First-principles data

Hf3TeO8 (P21/c) by r2SCAN -> formation energy -3.09 eV per atom
Cr4AlCuTe8 (#216) by r2SCAN -> formation energy -0.45 eV per atom
Ti4Ge2C3 (#166) by r2SCAN -> formation energy -0.81 eV per atom
Nb6O (P-1) by r2SCAN -> formation energy -0.61 eV per atom
La8Ta6WSiO32 (P1) by r²SCANh -> formation energy -3.43 eV per atom
TiO5S (#62) by HSE06 -> formation energy -2.12 eV per atom; vs experimental value: TiO5S (phase not stated): formation enthalpy -2.4238 eV/atom (298 K)
Fe2TeO6 (P42/mnm) by r2SCAN -> formation energy -1.43 eV per atom
AcGe2 (P6/mmm) by r²SCAN+rVV10 -> formation energy -0.69 eV per atom
Ta9O21(AsO4) (I-4) by r2SCAN -> formation energy -2.93 eV per atom
Cd2InTaO6 (R3), no spin by r2SCAN -> formation energy -2.08 eV per atom
RuCd8Cu16Si7Te8S24 (#8) by r²SCANh -> formation energy -0.53 eV per atom
GdCeN2 (#166) by r2SCAN -> formation energy -1.74 eV per atom
SnRb2F4 (#62) by r2SCAN -> formation energy -2.76 eV per atom
Ir7N2 (P-3m1) by r²SCAN+rVV10 -> formation energy 0.28 eV per atom
CrVHf2Si2 (#115) by r2SCAN -> formation energy -0.68 eV per atom
alpha-MnAs by r2SCAN -> formation energy -0.45 eV per atom; vs experimental value: formation enthalpy -14 kcal/mol (298 K)
Ti4Na2O9 (#2) by r²SCAN+rVV10 -> formation energy -3.12 eV per atom
Li2B6C15N3 (P-62m) by r2SCAN -> formation energy -0.35 eV per atom
Co2CuO4H (#166) by r²SCAN+U -> formation energy -1.12 eV per atom
Cs10Si4Te3 (P-42m) by r²SCAN+rVV10 -> formation energy -0.72 eV per atom
Rh2Ta (#62) by r2SCAN -> formation energy -0.62 eV per atom
MgTiN2 (R-3m) by PBEsol -> formation energy -1.45 eV per atom
Zr12Au4C9Bi6 (#1) by r2SCAN -> formation energy -0.71 eV per atom
NbAcO4 (#13) by r2SCAN -> formation energy -3.41 eV per atom
ThSiC2 (#64) by r2SCAN -> formation energy -0.21 eV per atom
Mg34CaB70 (#175) by r2SCAN -> formation energy -0.18 eV per atom
YCa2LiO4 (#141) by r2SCAN -> formation energy -3.15 eV per atom
BeSi16C13N2 (#6) by r2SCAN -> formation energy -0.21 eV per atom
Co2KS2 (#139) by r2SCAN -> formation energy -0.74 eV per atom
K15N16O16BrF32 (#1) by r²SCANh -> formation energy -1.36 eV per atom
orthorhombic YLaO3 (#62) by HSE06 -> formation energy -3.59 eV per atom
Re4Mo2V3N8 (#31) by r2SCAN -> formation energy -0.64 eV per atom